Calculated properties

According to r²SCAN, Hf2ZnSi2 (C2/m, No. 12) has an ε″ (interband, 3 eV) of 16 and an ε″ (interband, 5 eV) of 12.
According to r²SCAN, Sc4MgAgGa2 (R-3m) has a mean net atomic charge of Sc from Bader analysis of 1.37 e, a mean net atomic charge of Mg from Bader analysis of 1.07 e, a mean net atomic charge of Ag from Bader analysis of -1.62 e and a mean net atomic charge of Ga from Bader analysis of -2.46 e.
According to r²SCAN+rVV10, Na3GdI3Br3 (R3) has an average QTAIM atomic volume of Na of 9.9 Å^3, an average QTAIM atomic volume of Gd of 17.8 Å^3, an average QTAIM atomic volume of I of 52.2 Å^3 and an average QTAIM atomic volume of Br of 43.7 Å^3.
According to r²SCAN, Li2MgSi (P-43m, No. 215) has an atomic volume of 16.0 Å3/atom.